Simulation summary

With r2SCAN, we obtain for EuPb (P4/mmm, #123) a magnetic moment of 0.00 μB/atom.